crystal & symmetry & system & lab value & functional & remark & result \\
\hline
Hf₃TiAl₂C₂ & P-6m2 & - & - & PBE & - & average DOS within approximately ±0.4 eV of the Fermi level 0.346 states/eV per atom \\
TiVO₃ & R-3 & under biaxial strain of -2% in the (0001) plane & - & PBE & not the ground state & largest local magnetic moment (spin contribution) 1.362 Bohr magnetons; strain energy 8.020 meV per atom; average in-plane stress (σxx + σyy)/2 (tensile > 0) -5.935 GPa \\
SrBi₂O₆ & P-31m & - & - & PBEsol & - & ε(0) 11.6 \\
LiAgGeS3 & P21 & - & - & PET-MAD-S 1.6 (machine-learned potential) & - & bulk modulus B 42 GPa \\
GeSi₃O₈ & C2 & under biaxial strain of +2% in the (001) plane & - & rigid-ion Morse (force field) & - & volume per atom 15.4 A^3/atom \\
ZnZrI₆ & R3 & - & - & PET-OMat-S+D3(BJ) (machine-learned potential) & without LO-TO splitting & maximum zone-center phonon frequency (no LO-TO splitting) 191 cm-1 \\
Ti₃Hf₂W₃Si₈ & Pmm2 & - & - & PET-OMat-S (machine-learned potential) & - & volume per atom 15.7 A^3/atom \\
Ti₆CN₅ & C2/m & under biaxial strain of +1.5% in the (100) plane & - & GFN1-xTB (tight binding) & - & volume per atom 9.5 A^3/atom \\
Ta4WN4Cl4 & P3m1 & at 2 GPa & - & rev-vdW-DF2 & - & lattice constant a 3.106 Å; unit cell dimension c 25.69 Å; mass per unit volume 8.552 g/cm³; mean NN distance 2.209 Å; minimum first-shell coordination distance d_min of Ta 1.966 Å; longest Ta–neighbour distance in the first coordination sphere 2.031 Å \\
AlB₅P₆ & P-62m & at 2 GPa & - & HSE06@PBE & - & calculated minimum direct band gap 0.903 eV \\
magnesium selenide & P6₃mc & [11-20]–[1-100] shear strain: +2.4% & - & SCAN & - & me* 0.21 m₀ \\
cubic barium stannate & - & under biaxial strain of +3% in the (111) plane & - & rigid-ion Morse (force field) & - & strain energy 23.38 meV per atom; average in-plane stress (σxx + σyy)/2 (tensile > 0) 8.499 GPa \\
silicon-III & - & - & density = 2.559 g/cm³ (Si-III (gamma), cubic, metastable, after pressure release), a = 6.636 Å (Si-III (BC8), metastable, recovered to ambient pressure) & PBEsol & - & mass per unit volume 2.583 g/cm³; mean NN distance 2.343 Å; lattice constant a 6.611 Å; ⟨dNN⟩ (Si site, 4-fold coordination) 2.367 Å \\
Li2VNbO6 & Amm2 & - & - & SevenNet-0 (machine-learned potential) & - & volume per atom 13.8 A^3/atom \\
Ti₆AlSiC₄ & P-6m2 & (0001) in-plane biaxial strain of -2.25%, no out-of-plane cell relaxation & - & PBEsol & doubtful & strain energy 18.90 meV per atom \\
WMo₃ & P2/m & under biaxial strain of +1.5% in the (001) plane & - & PET-MAD-S 1.6 (machine-learned potential) & - & volume per atom 16.2 A^3/atom \\
Mn₂Fe₂CoNi₃ & P4mm & at 20 GPa & - & PBEsol & - & (V − V0)/V0 -7.275 % \\
MnPd & Pm-3m & - & - & PBEsol & not the ground state & total magnetic moment per atom 2.22 μB/atom \\
GaAlPSb & R3m & - & - & PBEsol & - & volume per atom 24.3 A^3/atom \\
bcc calcium & - & - & - & PBE & doubtful: it includes the strain energy of another functional's geometry & energy relative to the face-centred cubic (fcc) structure 15.10 meV per atom \\
TiRh & Pm-3m & at the lattice parameters of FeRh & - & PBE & - & average DOS within approximately ±0.2 eV of the Fermi level 1.318 states/eV per atom; ⟨vF⟩ 3.736 10⁵ m/s; elastic stiffness constant C11 221.1 GPa; elastic stiffness constant C12 316.1 GPa; elastic stiffness constant C44 87.20 GPa \\
HfSSe & P3m1 & uniaxially strained by +2% along [11-20] & - & r2SCAN & - & calculated minimum direct band gap 1.755 eV \\
MnPtTe₂ & Imm2 & under biaxial strain of +1.2% in the (001) plane & - & PBE & - & total magnetic moment per atom 0.90 μB/atom \\
GeSc₂Te₄ & - & two-dimensional crystal & - & MACE-MPA-0 (machine-learned potential) & - & lowest optical phonon frequency at Γ (imaginary shown as negative) 32.44 cm-1 \\